Computed values

compound	case	method	remark	lower limit of log10 of the uptake rate on H-terminated SiGe over that on Si3N4 (250 °C)	upper limit of log10 of the uptake rate on H-terminated SiGe over that on Si3N4 (250 °C)
Si0.5Ge0.5(100)-(2×1), with one H on each dimer atom versus amorphous Si3N4 with 4.3 NH2 and 4.3 NH per nm²	initial uptake of MoF6 with no inhibitor, at 10 Pa precursor	transition-state theory on r²SCAN+rVV10 (no better than guessing on published processes)	this method missed its lab check on sticking probabilities; first steps on ideal surfaces, not a film's selectivity; one patch of a glass that a learned potential made; the limits are for a further step that takes 1 s or no time; the slab has a lower form; this approach missed its lab check on selectivity; uptake on H-terminated SiGe may be too high	-7.9	-6.3